First-principles data

According to rev-vdW-DF2, an ordered monolayer of the sulfonic acid C8H18O3S (R-SO3H → RSO3* + ½ H2, R = octyl) on (110) face of bare tungsten (remark: this kind of calculation missed its lab check) has a most favourable monolayer density in terms of energy per molecule (of 3.54, 4.04 and 4.72) of 4.72 molecules/nm². According to optB88-vdW on rev-vdW-DF2 geometries, an ordered monolayer of the thiol C6H5F9S (R-SH → RS* + H*, R = 1H,1H,2H,2H-perfluorohexyl, H* on a surface anion) on unfunctionalized Cu₂O(111) (remark: this kind of calculation missed its lab check; a non-stoichiometric surface may be more stable; at one density or more, includes a rearrangement of the surface) has a most favourable monolayer density in terms of energy per molecule (of 1.61, 2.15 and 3.23) of 1.61 molecules/nm². At the optB88-vdW on rev-vdW-DF2 geometries level, an ordered monolayer of the carboxylic acid C7H6O2 (R-COOH → RCOO* + ½ H2, R = phenyl) on (100) face of bare copper (remark: this kind of calculation missed its lab check) shows a most favourable monolayer density in terms of energy per molecule (of 3.94, 4.51 and 5.26) of 5.26 molecules/nm². At the optB88-vdW on rev-vdW-DF2 geometries level, an ordered monolayer of the phosphonic acid C11H23O3P (R-PO(OH)2 → RPO3H* + H*, R = undec-10-enyl, H* on a surface anion) on (1̄11) face of bare monoclinic HfO₂ (remark: this kind of calculation missed its lab check; at one density or more, a proton has passed between the heads, so the equation gives their average form; at one density or more, protons moved, so the layer isn't quite the equation's product) shows a surface coverage giving the lowest energy per molecule, out of 2.29 and 4.58 of 2.29 molecules/nm².